First-principles data

transition-state theory on HSE06-D3(BJ)//r2SCAN+rVV10 gives the reaction O-H* + MoCl5 → O-MoCl4* + HCl at a full inhibitor layer of benzotriazole (bound by benzotriazole + OH* → C6H4N3* + H2O; 2.1 per nm²), less one molecule per cell, on amorphous SiO2 with 4.1×10¹⁴ OH/cm² (1.45 nm² slab cell, gas phase at 10 Pa) (remark: not checked against measurements; one patch of a glass that a learned potential made; the reference layer relaxed to a lower form; the slab has a lower form; with estimated vibrations) a lg(r_net / s⁻¹) per site, competing pathways excluded, T = 250 °C of 1.1, a lg(r_net / s⁻¹) per site, competing pathways excluded, T = 400 °C of 0.6 and a lg(r_net / s⁻¹) per site, competing pathways excluded, T = 550 °C of 0.4.

transition-state theory on r2SCAN+rVV10 predicts that the reaction O-H* + Hf(MeCp)2Me(OMe) → O-Hf(MeCp)2Me* + MeOH (Hf(MeCp)2Me(OMe) = methoxo(methyl)bis(methylcyclopentadienyl)hafnium) at a full inhibitor layer of acetylacetone (enol) (bound by Hacac + OH* → C5H7O2* + H2O; 3.3 per nm²), less one molecule per cell, on amorphous HfO2 with 6.7×10¹⁴ OH/cm² (1.19 nm² slab cell, gas phase at 10 Pa) (remark: not checked against measurements; a spectator ligand has slipped on or left its metal; a surface atom is drawn up, over an unknown barrier; one patch of a glass that a learned potential made; with estimated vibrations) has a lg(r_net / s⁻¹) per site, competing pathways excluded, T = 150 °C of -21.5, a lg(r_net / s⁻¹) per site, competing pathways excluded, T = 250 °C of -18.1 and a lg(r_net / s⁻¹) per site, competing pathways excluded, T = 350 °C of -15.9.

transition-state theory on r2SCAN+rVV10 predicts that the reaction Hf(NMe2)4 → Hf(NMe2)3* + NMe2* (Hf(NMe2)4 = tetrakis(dimethylamido)hafnium) at a full inhibitor layer of pivalic acid (bound by tBuCOOH → C5H9O2* + ½ H2; 3.8 per nm²) on bare Ru(0001) slab (1.57 nm² slab cell, gas phase at 10 Pa) (remark: not checked against measurements; from a constrained structure, not a true saddle; the final products' energy is unknown; with estimated vibrations) has a lg(r_net / s⁻¹) per site, competing pathways excluded, T = 150 °C of -62.6, a lg(r_net / s⁻¹) per site, competing pathways excluded, T = 250 °C of -51.9 and a lg(r_net / s⁻¹) per site, competing pathways excluded, T = 350 °C of -44.6.

transition-state theory on rev-vdW-DF2//r2SCAN+rVV10 gives the reaction C2F3O2* + H2 → CF3COOH + H* at a full inhibitor layer of CF3COOH (bound by CF3COOH + OH* → C2O2F3* + H2O; 3.6 per nm²) on amorphous Al2O3 with 7.2×10¹⁴ OH/cm² (1.11 nm² slab cell, gas phase at 10 Pa) (remark: r2SCAN+rVV10 missed its lab check on layers' densities and losses; one patch of a glass that a learned potential made; the loss may only thin the layer; the slab has a lower form) a lg(r_net / s⁻¹) per site, competing pathways excluded, T = 150 °C of -20.1, a lg(r_net / s⁻¹) per site, competing pathways excluded, T = 250 °C of -15.7, a lg(r_net / s⁻¹) per site, competing pathways excluded, T = 350 °C of -12.8 and a lg(r_net / s⁻¹) per site, competing pathways excluded, T = 450 °C of -10.6.

transition-state theory on r2SCAN+rVV10 predicts that the reaction [C4H12NSi]* + MoCp2H2 → H* + [C4H12NSi]MoH(C5H5)2* (MoCp2H2 = bis(cyclopentadienyl)dihydridomolybdenum) at a full inhibitor layer of bis(dimethylamino)dimethylsilane (bound by SiMe2(NMe2)2 → SiC4H12N* + C2H6N*; 1.3 per nm²) on bare W(110) slab (1.48 nm² slab cell, gas phase at 10 Pa) (remark: not checked against measurements; from a constrained structure, not a true saddle; other bonds change too; with estimated vibrations) has a lg(r_net / s⁻¹) per site, competing pathways excluded, T = 150 °C of -21.8, a lg(r_net / s⁻¹) per site, competing pathways excluded, T = 250 °C of -17.9 and a lg(r_net / s⁻¹) per site, competing pathways excluded, T = 350 °C of -15.2.

transition-state theory on rev-vdW-DF2//r2SCAN+rVV10 gives the reaction N-H* + Ru(dmbd)(CO)3 → N-Ru(CO)3(dmbd·H)* (Ru(dmbd)(CO)3 = tricarbonyl(2,3-dimethylbutadiene)ruthenium) on a-Si3N4 surface bearing 4.3 NH2 groups and 4.3 NH groups per nm² (1.16 nm² slab cell, gas phase at 10 Pa) (remark: this method missed its lab check on sticking probabilities; a lower path may exist; its edge-sharing tetrahedra may be unusually reactive; one patch of a glass that a learned potential made; the product can fall back, so it assumes a further step that takes 1 s; the slab has a lower form; with estimated vibrations) a lg(r_net / s⁻¹) per site, competing pathways excluded, T = 150 °C of -21.2, a lg(r_net / s⁻¹) per site, competing pathways excluded, T = 250 °C of -19.8, a lg(r_net / s⁻¹) per site, competing pathways excluded, T = 350 °C of -18.7 and a lg(r_net / s⁻¹) per site, competing pathways excluded, T = 450 °C of -18.0.